Simulation summary

r²SCAN+rVV10 predicts that C18H12N6NiS4 (P-1) has a m_e* (12° from a*) of 4.7 mₑ, an electron effective mass along a direction 13° from [001] of 16 mₑ and a conduction-band effective mass 19° off the ac-plane normal of 17 mₑ.
HSE06 hybrid DFT predicts that NdGdS3 (Cmcm) (remark: 4f levels left out) has a calculated electronic band gap of 1.4 eV.
r2SCAN meta-GGA gives ErCo4B (P6/mmm) (remark: 4f moments left out) a volume dependence of the magnetic moment, ∂ln m/∂ln V of 1.27 and a bulk modulus of 171 GPa.
r²SCAN+rVV10 predicts that Ag2TcI6 (R-3) has an energy separation to the next valence band of the same spin of 0.01 eV.
r²SCAN+rVV10 predicts that RbNiThS3 (Cmcm) has a CBM effective mass of 9.40 mₑ.
r2SCAN meta-GGA gives Li2TlSbBr6 (R-3) a r2SCAN band gap without spin-orbit coupling of 2.59 eV.
r2SCAN meta-GGA gives La3Ir3Si7 (Amm2) an average Bader charge of La of 1.56 e, an average Bader charge of Ir of -2.06 e and an average Bader charge of Si of 0.21 e.
HSE06 hybrid DFT gives Be4H7F (Pmn21) a calculated smallest direct band-gap energy E_g,dir of 7.26 eV and a calculated E_g (with SOC) of 7.16 eV.